Simulation summary

Na$_{6}$In$_{2}$As$_{3}$P [Cm, #8] | PBEsol | orientationally averaged effective hole mass (harmonic average): 0.185 m_e